| formula | symmetry | theory | remark | result | lab value |
|---|---|---|---|---|---|
| strontium stannate | R-3 | DFT-PBEsol | - | density ρ 5.748 g cm⁻³; average nearest-neighbor distance 2.145 Å; a 5.620 Å; unit cell dimension c 16.12 Å; average distance from the Sr site to its 6 nearest neighbors 2.520 Å | SrSnO3 (orthorhombic, Pnma): density = 6.56 g/cm³ (powder, X-ray density) |
| Li3NpSe4 (lithium neptunium selenide) | Fmmm | DFT-PBEsol | - | density ρ 5.798 g cm⁻³; average nearest-neighbor distance 2.672 Å; a 7.757 Å; unit cell dimension b 10.75 Å; unit cell dimension c 15.76 Å; average distance from the Se site to its 6 nearest neighbors 2.739 Å | - |
| Ca3Ni2O6 | R-3c | DFT-r2SCAN | - | density ρ 4.477 g cm⁻³; average nearest-neighbor distance 2.039 Å; a 9.027 Å; unit cell dimension c 10.52 Å; average distance from the Ni site to its 6 nearest neighbors 1.996 Å | - |
| LiBa2CuSb2 | P-6m2 | DFT-HSE06 | - | density ρ 5.357 g cm⁻³; average nearest-neighbor distance 3.025 Å; a 4.747 Å; unit cell dimension c 9.349 Å; average distance from the Sb site to its 3 nearest neighbors 2.741 Å | - |
| Ta5Ga6 | Cmmm | DFT-r2SCAN | - | density ρ 12.36 g cm⁻³; average nearest-neighbor distance 2.626 Å; a 4.459 Å; unit cell dimension b 27.96 Å; unit cell dimension c 2.850 Å; average distance from the Ta site to its first coordination shell 2.909 Å | - |
| MnCu2Sb | Fm-3m | DFT-PBEsol | - | density ρ 8.497 g cm⁻³; average nearest-neighbor distance 2.682 Å; a 6.193 Å; average distance from the Cu site to its 8 nearest neighbors 2.682 Å | a = 6.096 Å (Cu2MnAl type) |
| Hf4TiC5 | R-3m | DFT-r2SCAN | - | density ρ 11.34 g cm⁻³; average nearest-neighbor distance 2.285 Å; a 3.245 Å; unit cell dimension c 39.62 Å; average distance from the Hf site to its 6 nearest neighbors 2.306 Å | - |
| Ta3Ir4Co intermetallic | P4/mmm | DFT-r2SCAN | - | density ρ 18.77 g cm⁻³; average nearest-neighbor distance 2.721 Å; a 2.853 Å; unit cell dimension c 14.90 Å; average distance from the Co site to its 12 nearest neighbors 2.688 Å | - |
| GaVSe4 | Pnc2 | DFT-PBEsol | - | density ρ 5.972 g cm⁻³; average nearest-neighbor distance 2.445 Å; a 6.408 Å; unit cell dimension b 5.279 Å; unit cell dimension c 7.176 Å; average distance from the Se site to its first coordination shell 2.502 Å | - |
| YbMn2Pb2 intermetallic | I4/mmm | DFT-PBEsol | not the ground state | density ρ 10.78 g cm⁻³; average nearest-neighbor distance 2.777 Å; a 4.091 Å; unit cell dimension c 12.84 Å; average distance from the Pb site to its 5 nearest neighbors 2.730 Å | - |
| SnSiP2 | I-42d | DFT-r2SCAN | - | density ρ 3.994 g cm⁻³; average nearest-neighbor distance 2.402 Å; a 6.553 Å; unit cell dimension c 8.084 Å; average distance from the Sn site to its 4 nearest neighbors 2.856 Å | - |
| MoIrRh3Ni3 intermetallic | P-4m2 | DFT-PBEsol | - | density ρ 12.65 g cm⁻³; average nearest-neighbor distance 2.604 Å; a 3.682 Å; unit cell dimension c 7.482 Å; average distance from the Rh site to its 12 nearest neighbors 2.620 Å | - |